First-principles data

compound  symmetry  case  theory  DOS near EF (about ±0.2 eV) [states/eV per atom]
VWC  Pmn21  +0.8% uniaxial strain along [100]  RPBE  0.537